Computed values

Task: estimate the rev-vdW-DF2 result for the reaction 1/2 [RuCl2(CO)3]2(g) + H2O(g) → Ru(s) + CO2(g) + 2 CO(g) + 2 HCl(g) (remark: this method missed its lab check, putting depositions too far uphill).
Answer: electronic reaction energy 2.40 eV, reaction free energy with each gas at 1 bar (200 °C) -0.21 eV, reaction free energy with each gas at 1 bar (300 °C) -0.69 eV and reaction free energy with each gas at 1 bar (400 °C) -1.16 eV

Q: What does harmonic transition-state theory on optB88-vdW//rev-vdW-DF2 give for the reaction Co(tmeda)Cl2* → Co(tmeda)Cl* + Cl* on Si-terminated CoSi2(111) precovered with 2.7 N(CH3)2 per nm² (1.49 nm² cell, tmeda: tetramethylethylenediamine) (remark: the same calculation in rev-vdW-DF2 missed its lab check on clean surfaces' barriers; a bond is so stretched that an adsorbate may be little more than its pieces; includes a transfer of charge that depends on the cell, and is probably overstated; only an estimate, as no saddle converged; may be too fast, as any rise to the separated fragments isn't counted)?
A: The log10 of the forward rate constant in s⁻¹ (200 °C) is 11.1, the log10 of the forward rate constant in s⁻¹ (300 °C) is 11.2 and the log10 of the forward rate constant in s⁻¹ (400 °C) is 11.3.

Q: What does r2SCAN (VASP) give for Mo solute atom at an Al lattice site, coherent TB on (111), in Al3Sc in Pm-3m, cubic (twinned by reflection, its bulk site taken as zero) (remark: not checked against measurements)?
A: The site energy (0.0 Å from the fault's middle, beside 8 Al and 4 Sc) is -0.098 eV, the site energy (2.3 Å from the fault's middle, beside 8 Al and 4 Sc) is -0.041 eV and the site energy (4.7 Å from the fault's middle, beside 8 Al and 4 Sc) is 0.020 eV.

Q: What does RPBE//rev-vdW-DF2 give for the dissociation of adsorbed TaF5 into adsorbed TaF4 and F on the H-covered, Si-terminated TaSi2(10-12) surface (13.8 H nm⁻²) (surface cell area 1.53 nm²) (remark: the layer rearranges into a higher form than its reference, and a lower one may exist; it binds differently on the clean surface)?
A: The energy of the transition state less that on the clean surface, both relative to the gas is 0.48 eV.

Task: estimate the ωB97X-D3(BJ) result for gaseous Nb(HCOO)(CH3)2Cl2.
Answer: dipole moment 3.07 D

Task: estimate the r²SCAN result for Hf diffusion via vacancies in ZrB2 in P6/mmm, hexagonal (occupying the Zr lattice site, associated with a missing Zr atom) (remark: not checked against measurements; may not be converged with the cell's size).
Answer: solute-vacancy binding energy (positive if they attract) 0.03 eV

Q: What does r2SCAN+rVV10 give for the band of the rock of CH3 bonded to Si (mixed with the antisymmetric Si-C stretch of CH3 bonded to Si; motion of the slab's own bonds; the 3rd highest in wavenumber of 3 such; 9 modes per cell) on α-cristobalite SiO2(101) surface with 2.4 trimethylsiloxy and 2.4 OH groups per nm² (cell area 1.6 nm²) (remark: not checked against measurements; one of several forms of this termination; less sure, as it couples to atoms that were held)?
A: The infrared intensity (per cell, field normal to the surface) is 2.5 km/mol.

Q: What does B3LYP-D4/C-PCM give for the transition state in the aqueous oxidation of the Si-Si bond of Si(SiH3)2F-SiH3 (a cluster model of silicon) by H2O2 with HCl (3 further explicit waters, etchant at 1 mol/L, its parts already together, one-step oxidation; at this point: 2 Si-O bonds form, Si-Si breaks, O-O breaks and 2 H transfers)?
A: The Si-Si distance (bond to the leaving group) is 2.423 Å, the magnitude of the imaginary frequency is 480 cm-1, the Si-O distance (forming bond) is 1.846 Å and the angle between the forming bond and the bond to the leaving group is 74 degrees.